MnAu2 (001) in I4/mmm, No. 139, 13.0 Å slab by PBE → N(E) within ~0.2 eV of EF 0.501 states/eV per atom, spin polarization near the Fermi level -41.94 %, highest spin magnetic moment among all atomic sites 3.963 μ_B
TaPO5 in P4/nmm, No. 129 by MACE-MPA-0 (machine-learned potential) → isotropic shear modulus μ (Hill approximation) 68.68 GPa, Hill-averaged Young's modulus 173.3 GPa, stiffness matrix element C11 311.2 GPa, stiffness matrix element C12 53.42 GPa, stiffness matrix element C13 59.82 GPa, stiffness matrix element C33 165.1 GPa
Te5Se in C2, No. 5 by r2SCAN+D3(BJ) → ΔHf 0.00 eV per atom
GeSiCSn in R3m, No. 160 by PBE+D3 → N(E) within ~0.4 eV of EF 0.058 states/eV per atom
Au2O3 (010) in Fdd2, No. 43, 12.8 Å slab by r2SCAN → E_vac − E_CBM 6.28 eV
beta-InGaO3 (100), 12.7 Å slab by PBEsol → valence band maximum below the vacuum level 6.74 eV
ordered Pt5TlAs0.5P0.5 in Pmmm, No. 47, neutral antisite P on the Pt sublattice (P_Pt) (site 4 of 5), 28-atom supercell, elemental reference states by MACE-MPA-0 (machine-learned potential) → E_form 1.07 eV
CsPbBr2Cl in P4/mmm by r2SCAN → ΔHf -1.64 eV per atom